Simulation summary

1. Ag₂Ba₅Ir in C2/c: r2SCAN Ir-site Vzz 6.22 ×10²¹ V/m², Ir quadrupolar asymmetry parameter ηQ 0.35, Ir NQCC (absolute value) 123 MHz, highest NQR transition frequency for Ir 62.6 MHz
2. IrO₆SrY₂ in P2₁/c: r2SCAN Ir-site Vzz -32.5 ×10²¹ V/m², Ir quadrupolar asymmetry parameter ηQ 0.67, Ir NQCC (absolute value) 642 MHz, highest NQR transition frequency for Ir 344 MHz
3. AlLiPt₂Sr₂ in Ibam: r2SCAN Pt-site Vzz 10.3 ×10²¹ V/m², Pt quadrupolar asymmetry parameter ηQ 0.62
4. Rb4HgAs2 in R-3m: r2SCAN+rVV10 Hg-site Vzz -70.2 ×10²¹ V/m², Hg quadrupolar asymmetry parameter ηQ 0.00, Hg NQCC (absolute value) 657 MHz, highest NQR transition frequency for Hg 329 MHz
5. LaMg₉Pt₂ in I4₁/amd: r2SCAN Pt-site Vzz 4.42 ×10²¹ V/m², Pt quadrupolar asymmetry parameter ηQ 0.95
6. AlAuSr₂ in P2₁/m: r2SCAN Au-site Vzz -23.3 ×10²¹ V/m², Au quadrupolar asymmetry parameter ηQ 0.06, Au NQCC (absolute value) 308 MHz, highest NQR transition frequency for Au 154 MHz
7. Rb2Cu2AuBr6 in C2/m: r2SCAN+rVV10 Au-site Vzz 18.2 ×10²¹ V/m², Au quadrupolar asymmetry parameter ηQ 0.02, Au NQCC (absolute value) 241 MHz, highest NQR transition frequency for Au 121 MHz
8. Br₂ClIr in C2/m: r2SCAN+rVV10 Ir-site Vzz 3.35 ×10²¹ V/m², Ir quadrupolar asymmetry parameter ηQ 0.19, Ir NQCC (absolute value) 66.2 MHz, highest NQR transition frequency for Ir 33.3 MHz